Simulation summary

compound	case	theory	remark	result
short-circuited TiN(111)/Al0.67Sc0.33N(0001)/TiN(111) capacitor with a wurtzite film and Ti-terminated electrodes	8 cation planes thick, ordered alloy with zigzag chains of the rarer cation, rock-salt TiN strained to fit the film, single domain, with 1/3 F added for each outermost cation at its top interface, polarized toward the top interface	r2SCAN+rVV10	not checked against measurements; the electrode is strained by up to 5.6%	out-of-plane zero-field polarization of the structure in the film's middle (counted from the layered hexagonal structure) 109.3 μC/cm²; electric displacement field in the film's middle 111.4 μC/cm²; out-of-plane strain in the film's middle (relative to the bulk at the same in-plane lattice) 0.6 %
monoclinic HfO2(-111) bearing 2.3 terminal OH and 2.3 bridging OH per nm² (hydroxylated)	reaction O-H* + SiI4 → O-SiI3* + HI (first ligand exchange), cell area 1.31 nm²	r2SCAN+rVV10	this method missed its lab check on barriers; a higher saddle may lie on the way; the reference surface relaxed to a lower form; the saddle may be that of another motion; the surface rearranged as it relaxed	activation barrier (from an intermediate) 0.70 eV; transition-state energy (relative to the separated reactants) -1.16 eV; reverse barrier (from an intermediate) 1.23 eV; overall barrier (largest rise from any state to a later one, desorption included) 1.14 eV
WSi2 (C11b), (103)[010] symmetric tilt GB, Ti on Si site	solute concentration at the boundary of 1 atom/1.00 nm²	DFT-r2SCAN	not checked against measurements	Rice-Wang change in the work of separation per solute atom (negative if embrittling) (solute at its most stable site on either fracture surface) 0.01 eV; change in the work of separation per area (solute at its most stable site on either fracture surface) 0.00 J/m²; free-surface segregation energy from a substitutional site in bulk WSi2 (negative if bound) (solute at its most stable site on either fracture surface) -1.65 eV
the reaction Zr(CH3)2Cp2* → Zr(cyclo[CCHCHCHCH])(CH3)2(Cp)* + H* on Al-terminated D023-ZrAl3(110)	-	r2SCAN+rVV10//rev-vdW-DF2	this method puts whole depositions too far uphill	reaction energy (each species adsorbed separately) -0.34 eV